Calculated properties

Li2SiSe3 (Cmc21) by r²SCAN => maximum directional lattice thermal conductivity at room temperature from the Boltzmann transport equation with r2SCAN 4.06 W m⁻¹ K⁻¹
Ca2V2O7 (P-1) by r²SCAN => maximum directional lattice thermal conductivity at room temperature from the Boltzmann transport equation with r2SCAN 3.08 W m⁻¹ K⁻¹, increase in κ_L from natural abundance to isotopically pure at room temperature in r2SCAN 0.22 %
PdNa₂S₂ (#36) by r2SCAN+rVV10 => maximum directional lattice thermal conductivity at room temperature from the Boltzmann transport equation with r2SCAN 6.04 W m⁻¹ K⁻¹
WHf₃N₆ (#36) by r²SCAN => maximum directional lattice thermal conductivity at room temperature from the Boltzmann transport equation with r2SCAN 7.21 W m⁻¹ K⁻¹
perovskite calcium zirconium sulfide by r2SCAN+rVV10 => maximum directional lattice thermal conductivity at room temperature from the Boltzmann transport equation with r2SCAN 2.40 W m⁻¹ K⁻¹
wurtsalt ZnZrN2 (P3m1) by r²SCAN => maximum directional lattice thermal conductivity at room temperature from the Boltzmann transport equation with r2SCAN 8.28 W m⁻¹ K⁻¹
InAsSe (Pnma) by r2SCAN+rVV10 => maximum directional lattice thermal conductivity at room temperature from the Boltzmann transport equation with r2SCAN 10.78 W m⁻¹ K⁻¹
In₂C₃N₆ (#167) by r²SCAN => maximum directional lattice thermal conductivity at room temperature from the Boltzmann transport equation with r2SCAN 6.62 W m⁻¹ K⁻¹